DFT results

Q: What does PBE give for H-LaBO3 (P21/m) (-2% uniaxial strain along [001]) (remark: without LO-TO splitting)?
A: The highest phonon wavenumber at q = 0 (without LO–TO splitting) is 1232 cm-1.